Compound  Symmetry  Method  E_f [eV/atom]
MnTcO₅  I4̄, no. 82  DFT-r2SCAN  -1.64